[DFT-r2SCAN] YNi4As2 [#136]: average linear CTE at 1000 K = 13.7 ppm/°C, average linear CTE at 1300 K = 14.0 ppm/°C
[DFT-HSE06] Sm3AuO6 [P-1], holes: thermopower at 600 K for a doping level of 1e+18 cm⁻³ = 753 μV/K, thermopower at 600 K for a doping level of 1e+19 cm⁻³ = 555 μV/K, thermopower at 600 K for a doping level of 1e+20 cm⁻³ = 359 μV/K, thermopower at 600 K for a doping level of 1e+21 cm⁻³ = 178 μV/K
[DFT-r2SCAN] Mg3ZnO4 [#65], at 300 K: median mean free path of heat-carrying phonons = 67 nm, median heat-carrier speed = 5.0 km s⁻¹, median lifetime of heat-carrying phonons = 11 ps
[DFT-PBEsol] MnPd2Pt5 [#139]: EPC constant λ for minority-spin electrons = 0.26, minority-spin transport electron-phonon coupling constant = 0.28
[r²SCAN+rVV10 and r²SCAN] LaAgTeSe [#14]: electron Fröhlich coupling constant = 0.863, binding energy of the electron polaron = 16 meV, polaron-renormalized electron effective mass = 0.40 m₀, Fröhlich electron-phonon coupling parameter for holes = 0.875, binding energy of the hole polaron = 17 meV, polaron effective mass m_p* (holes) = 0.40 m₀
[r²SCAN+SOC] β-ThSiO4, free carriers (electrons) (remark: The electrons are so heavy that they may hop rather than move in bands, which the calculation assumes): thermopower at 300 K for a doping level of 1e+18 cm⁻³ = -788 μV/K, thermopower at 300 K for a doping level of 1e+19 cm⁻³ = -589 μV/K, thermopower at 300 K for a doping level of 1e+20 cm⁻³ = -391 μV/K, thermopower at 300 K for a doping level of 1e+21 cm⁻³ = -192 μV/K
[HSE06+SOC] ZrTiO4 [#13], holes in the valence band: thermopower at 900 K for a doping level of 1e+18 cm⁻³ = 866 μV/K, thermopower at 900 K for a doping level of 1e+19 cm⁻³ = 668 μV/K, thermopower at 900 K for a doping level of 1e+20 cm⁻³ = 470 μV/K, thermopower at 900 K for a doping level of 1e+21 cm⁻³ = 279 μV/K
[r²SCAN+U] SrAgNiF6 [P21/c] (remark: without LO-TO splitting): highest phonon wavenumber at q = 0 (without LO–TO splitting) = 467 cm⁻¹
[DFT-r2SCAN] CaMg3Si4O12 [#5] (remark: signs depend on the cell's orientation): clamped-ion electro-optic coefficient r22 = 0.07 pm/V, clamped-ion electro-optic coefficient r12 = 0.12 pm/V, clamped-ion electro-optic coefficient r61 = 0.12 pm/V, clamped-ion electro-optic coefficient r32 = -0.10 pm/V, clamped-ion electro-optic coefficient r43 = -0.10 pm/V, clamped-ion electro-optic coefficient r63 = -0.10 pm/V
[r²SCAN+SOC] Ca2PdF6 [#64] (remark: The undoped crystal's own electrons and holes change the coefficient by 10 μV/K or more up to 10¹⁸ per cm³ at 900 K, and the second set's often at heavier doping and lower temperature too. Those values hang on the gap, and on giving electrons and holes the same relaxation time. r2SCAN usually makes a gap too narrow. HSE06 gives these bands a gap of 3.76 eV; The holes are so heavy that they may hop rather than move in bands, which the calculation assumes): intrinsic Seebeck coefficient at 900 K = -734 μV/K
[r²SCAN+SOC] Hf2ZrGeO8 [#121], holes in the valence band: thermopower at 300 K for a doping level of 1e+18 cm⁻³ = 695 μV/K, thermopower at 300 K for a doping level of 1e+19 cm⁻³ = 497 μV/K, thermopower at 300 K for a doping level of 1e+20 cm⁻³ = 306 μV/K, thermopower at 300 K for a doping level of 1e+21 cm⁻³ = 158 μV/K
[DFT-r2SCAN] BaBiRuO6 [#149], at 600 K: cubic-to-harmonic force ratio in percent at classical thermal displacements = 22, four-phonon percentage of the total scattering rate of heat-carrying phonons = 13, coherence contribution to lattice thermal conductivity in percent = 13
[DFT-r2SCAN] Ti2InN MAX phase: plasma energy ħω_p along a = 3.4 eV, plasma energy along the c axis = 3.4 eV
[DFT-r2SCAN] LaB3O6 [P21/c]: ΔE_hull = 2 meV atom⁻¹, atomization energy per atom = 6.94 eV per atom, crystal density = 4.88 g/cm³; vs expt.: LaB3O6 (C2/c): density = 4.2 g/cm³ (single crystal, X-ray density, X-ray diffraction)
[DFT-r2SCAN] LaNb3O9 [#12] (remark: has imaginary modes): ion-clamped dielectric constant = 5.40, n = 2.32, refractive index anisotropy (Δn) = 0.065, reflectivity below the band gap = 0.159, clamped-ion polarisability = 26.1 Å³ per formula unit, highest infrared-active longitudinal optical mode frequency = 973 cm⁻¹
[DFT-r2SCAN] D023 ZrAl3 [I4/mmm]: maximum phonon energy = 46 meV
[DFT-r2SCAN] BeSiAsP [#24]: largest linear electro-optic coefficient = 0.96 pm/V, (n³r)_max = 26.7 pm/V, largest electro-optic n³r normalised to the permittivity along the field = 2.60 pm/V
[r²SCAN+U] Fe2InSnO6 [#1], at 300 K: cubic-to-harmonic force ratio in percent at classical thermal displacements = 16, four-phonon percentage of the total scattering rate of heat-carrying phonons = 4, coherence contribution to lattice thermal conductivity in percent = 4
[DFT-r2SCAN] Y2RuO6 [#14]: net spin moment = 0.0 Bohr magnetons per atom
[r²SCAN+SOC] ScIn(BO3)2 [#148], free carriers (electrons): peak relaxation-time-normalized power factor at 300 K = 14 ×10¹⁰ W/(m K² s), peak relaxation-time-normalized power factor at 600 K = 28 ×10¹⁰ W/(m K² s), peak relaxation-time-normalized power factor at 900 K = 34 ×10¹⁰ W/(m K² s)
[HSE06+SOC] MgIn2SnAs4 [I-42m], electrons: maximum PF/τ at 900 K with a Seebeck coefficient of at least 100 μV/K in magnitude = 4.8 ×10¹⁰ W/(m K² s)
[DFT-HSE06] NaSmTe2 [#166], free carriers (electrons): thermopower at 300 K for a doping level of 1e+18 cm⁻³ = -507 μV/K, thermopower at 300 K for a doping level of 1e+19 cm⁻³ = -311 μV/K, thermopower at 300 K for a doping level of 1e+20 cm⁻³ = -134 μV/K, thermopower at 300 K for a doping level of 1e+21 cm⁻³ = -36 μV/K
[DFT-r2SCAN] CuAsTe [#62]: linear strain along a (%) per 1% increase in volume = 0.29, relative change in lattice constant b (%) for a volume expansion of 1% = 0.28, Δc/c_0 in percent at a ΔV/V_0 of 1% = 0.43
[HSE06+SOC] rocksalt CaS, holes in the valence band: thermopower at 900 K for a doping level of 1e+18 cm⁻³ = 700 μV/K, thermopower at 900 K for a doping level of 1e+19 cm⁻³ = 502 μV/K, thermopower at 900 K for a doping level of 1e+20 cm⁻³ = 309 μV/K, thermopower at 900 K for a doping level of 1e+21 cm⁻³ = 141 μV/K